First-principles data

When B2O6SrTe in R-3 is calculated with DFT-r2SCAN, the effective mass of holes in the a–b plane is 4.6 m₀ and the effective mass of holes in the c direction is 3.3 m₀.
When ordered Cs0.5Na0.5AgPo in P-3m1 is calculated with r2SCAN+rVV10, the effective mass of holes in the a–b plane is 0.31 m₀ and the effective mass of holes in the c direction is 1.8 m₀.